Calculated properties

With PBEsol on HSE06 geometries, we obtain for Hf on In's site next to Mg on In's site in bixbyite In2O3 (Ia-3) (charge +1, spin 1/2, on the In site with 6 O at a mean 2.18 Å and the In site with 6 O at a mean 2.19 Å, about C1 symmetry, nucleus: In with 5 O at 2.09 to 2.19 Å, 2.58 Å from the atom with the most spin) a quadrupole coupling eQVzz/h of ¹¹⁵In of 130 MHz and a net spin on the atom (in its Voronoi cell) of -0.001 electrons.

With r2SCAN on HSE06 geometries, we obtain for tungsten replacing indium next to magnesium replacing zinc in monoclinic InGaZnO4 (P2/m) (Ga and Zn ordered in rows, charge +2, spin 1/2, on the In site with 6 O at a mean 2.19 Å, about C1 symmetry, nucleus: In with 6 O at 2.13 to 2.31 Å, 3.33 Å from the atom with the most spin) (remark: sensitive to the k-mesh) a quadrupole coupling eQVzz/h of ¹¹⁵In of 146 MHz and a net spin on the atom (in its Voronoi cell) of 0.003 electrons.